ordered MgSe0.4Te0.6 [C2/m, no. 12], (1 0 0) facet, 18.3 Å thick film by rSCAN → ionization potential 5.4 eV